- Bi2OTe2 (P4/nmm, no. 129), external pressure of 2 GPa: HSE06+D3(BJ) computed direct gap Eg,dir 1.113 eV